Computed values

## SiMe3(NMe2) adsorbed on bare GaAs(110), coverage 0.74 per nm², intact
r2SCAN+rVV10 results
net Bader charge of the adsorbate: 0.07 e
shift in the local vacuum level above the surface upon adsorption: -1.01 eV

## Nb(CH3)* on Si-terminated NbSi2(10-12)
rev-vdW-DF2 results
net Bader charge of the adsorbate: 0.64 e
Δφ on adsorption at 1.53 nm² per adsorbate: -0.15 eV
ω_max of the adsorbate (harmonic): 2997 cm-1